With SevenNet-0 (machine-learned potential), we obtain for MgCuSSe (space group R3m) a lowest optical-branch frequency at the BZ center (negative for an imaginary mode) of 31.41 cm⁻¹.
With v2-sregTM, we obtain for FeRu4CoAl6 (space group Amm2) (remark: not the ground state) an average DOS within approximately ±0.4 eV of the Fermi level of 0.596 states/eV per atom, a near-E_F spin polarization of -35.09 % and a largest on-site spin moment of 1.919 Bohr magnetons.
With HISS, we obtain for Al2Pd5U (space group I4/mmm, tetragonal) a calculated band gap of 0.00 eV.
With DFT-PBEsol, we obtain for Zr5Sc (space group Cm, monoclinic) (at 0.5 GPa) an atomic volume of 22.4 Å3/atom.
With SCAN, we obtain for AgBGeO4 (space group I-4) a median of the optical transition energies of 10.68 eV.
With PET-OMat-S (machine-learned potential), we obtain for Mo3HfN2 (space group P4mm, tetragonal) (remark: without LO-TO splitting) an ω_max(Γ) of 628 cm⁻¹.
Calculations on Au8TaZr3 (space group Immm, orthorhombic) with DFT-r2SCAN yield a density of 15.51 g/cc, a nearest-neighbor distance averaged over all atoms of 2.740 Å, an a of 4.687 Å, a cell parameter along the b axis of 8.136 Å, a c-axis length of 11.40 Å and an average nearest-neighbor distance at the 14-coordinate Zr site of 3.039 Å.
With DFT-PBEsol, we obtain for Ti2AlC MAX phase (space group P63/mmc) (+2% uniaxial strain along [0001]) an atomic volume of 13.8 Å3/atom.
With DFT-r2SCAN, we obtain for Mo2Ti2HfN5 (space group R-3m, rhombohedral) a ΔH_f of -1.22 eV per atom.
With DFT-HSE06, we obtain for Cd6Hg2S7Se (space group P3m1, trigonal) (+2% biaxial strain in the (11-20) plane) a strain perpendicular to the (11-20) plane of -2.065 %.
Calculations on Ge4S3Te (space group Amm2, orthorhombic) with DFT-r2SCAN yield a ΔH_f of -0.10 eV per atom.
With DFT-PBEsol, we obtain for AlRbP (space group C2/m, monoclinic) a calculated E_g^dir of 1.087 eV.
Calculations on VBaO3 (space group Pm-3m, cubic) with DFT (LDA) yield an average DOS within approximately ±0.2 eV of the Fermi level of 0.337 states/eV per atom.
With PET-OMat-S (machine-learned potential), we obtain for Cd3MgS4 (space group I-42m, tetragonal) a ΔH_f of -0.84 eV per atom.
With DFT-PBEsol, we obtain for Ni14PtFe (space group Amm2, orthorhombic) (-0.75% biaxial strain in the (100) plane) an atomic volume of 10.7 Å3/atom.
With SOGGA11, we obtain for HfAg3NaS4 (space group P-43m, cubic) an elastic stiffness c44 of 11.78 GPa, a Poisson's ratio ν_H in the Hill approximation of 0.264, a polycrystalline longitudinal elastic wave velocity v_l of 3.243 km s⁻¹, a transverse acoustic velocity v_T in polycrystalline form of 1.836 km s⁻¹ and a θ_D from the mean sound velocity of 199.8 K.
Calculations on IrNi6Au (space group P4/mmm) with SOGGA yield a calculated band gap of 0.00 eV.
With MACE-MPA-0 (machine-learned potential), we obtain for Pb2CN2Cl2 (space group C2/m, monoclinic) (remark: doubtful: it relaxed to a cell whose proportions differ from the given one's by over 8%) a ΔH_f of -0.57 eV per atom.
With BEEF-vdW, we obtain for Al3Ni4Ti (space group I4/mmm, tetragonal) (on the lattice of TiNi4In3) an average DOS within approximately ±0.2 eV of the Fermi level of 0.547 states/eV per atom.
Calculations on SnCdPbTe3 (space group P3m1, trigonal) with DFT-r2SCAN yield a ΔH_f of -0.39 eV per atom.
With vdW-DF2, we obtain for ZrTi3O (space group Pm-3m, cubic) an incompressibility of 127 GPa.
With DFT-HSE06, we obtain for KAgF2 (space group Pmma) a calculated E_g^dir of 3.155 eV.
Calculations on Li3NaK8As4 (space group Imm2, orthorhombic) with DFT-PBEsol yield an orientationally averaged effective hole mass (harmonic average) of 0.685 m0.
Calculations on Zr2Ti2C3N (space group R-3m) with DFT-r2SCAN yield a ΔH_f of -1.23 eV per atom.
With MACE-MPA-0 (machine-learned potential), we obtain for CuUKTe3 (space group Cmcm, orthorhombic) an atomic volume of 32.8 Å3/atom.
With DFT-r2SCAN, we obtain for AuBe5-type Ni5U (+1% biaxial strain in the (001) plane) a lowest optical-branch frequency at the BZ center (negative for an imaginary mode) of 88.84 cm⁻¹.
With DFT-PBEsol, we obtain for Pd4Fe (space group I4/m, tetragonal) (spins up-up-down) a magnetic moment per atom of 0.28 Bohr magnetons per atom.
Calculations on W2CrMo (space group P4/mmm) with DFT-r2SCAN yield an atomic volume of 14.8 Å3/atom.
Calculations on Mg3Hg4Se7 (space group R3m) with DFT-PBEsol yield an atomic volume of 27.7 Å3/atom.
Calculations on Ti5Si (space group R32, rhombohedral) with WC yield an average DOS within approximately ±0.2 eV of the Fermi level of 0.946 states/eV per atom.
With DFT-HSE06, we obtain for a 2D slab of AmOCl (americium(III) oxychloride) an ionization potential (IP) of 6.68 eV.
With DFT-r2SCAN, we obtain for Ga8As7Sb (space group I-42m, tetragonal) (on the lattice of In8As7Sb) a nearest-neighbor distance averaged over all atoms of 2.658 Å and an average nearest-neighbor distance at the 4-coordinate Ga site of 2.671 Å.